DFT results

Within hybrid DFT (HSE06), lanarkite (monobasic lead sulfate) is found to have a theoretical band gap of 4.30 eV. MgSb2Te3I2 (P-3m1) was studied in r2SCAN+rVV10, where its formation energy equals -0.53 eV per atom.